We ran r²SCAN on YSc3S6 in P2_1/m and found that its mean vibrational wavenumber of the Y sublattice is 143 cm^-1, its mean vibrational wavenumber of the Sc sublattice is 204 cm^-1 and its mean vibrational wavenumber of the S sublattice is 241 cm^-1.
When CsBiZnTe3 in Cmcm is calculated with r2SCAN+rVV10, the mean vibrational wavenumber of the Cs sublattice is 53 cm^-1, the mean vibrational wavenumber of the Bi sublattice is 70 cm^-1, the mean vibrational wavenumber of the Zn sublattice is 124 cm^-1 and the mean vibrational wavenumber of the Te sublattice is 92 cm^-1.
We ran r²SCAN on Y2GeO4(CO3) in P-1 and found that its mean vibrational wavenumber of the Y sublattice is 182 cm^-1, its mean vibrational wavenumber of the Ge sublattice is 309 cm^-1, its mean vibrational wavenumber of the C sublattice is 1006 cm^-1 and its mean vibrational wavenumber of the O sublattice is 485 cm^-1.
When Ca2PtO4 in Pbam is calculated with r²SCAN, the mean vibrational wavenumber of the Ca sublattice is 240 cm^-1, the mean vibrational wavenumber of the Pt sublattice is 188 cm^-1 and the mean vibrational wavenumber of the O sublattice is 440 cm^-1.
When orthorhombic TiNiSi in Pnma is calculated with r²SCAN, the phonon band centre is 272 cm^-1, the θD (from mean phonon frequency) is 521 K, the maximum phonon gap is 77 cm^-1, the zero-point energy (ZPE) is 50.5 meV per atom and the cV(298 K) is 0.477 kJ/(kg K).
We ran r²SCAN on Ca3RuO6 in P2_1/c and found that its mean vibrational wavenumber of the Ca sublattice is 210 cm^-1, its mean vibrational wavenumber of the Ru sublattice is 265 cm^-1 and its mean vibrational wavenumber of the O sublattice is 388 cm^-1.
We ran r2SCAN+rVV10 on MnSbSe4 in C2/m and found that its mean vibrational wavenumber of the Mn sublattice is 212 cm^-1, its mean vibrational wavenumber of the Sb sublattice is 126 cm^-1 and its mean vibrational wavenumber of the Se sublattice is 134 cm^-1.
When Ba2YScS5 in Cmc2_1 is calculated with r2SCAN+rVV10, the mean vibrational wavenumber of the Ba sublattice is 92 cm^-1, the mean vibrational wavenumber of the Y sublattice is 144 cm^-1, the mean vibrational wavenumber of the Sc sublattice is 222 cm^-1 and the mean vibrational wavenumber of the S sublattice is 217 cm^-1.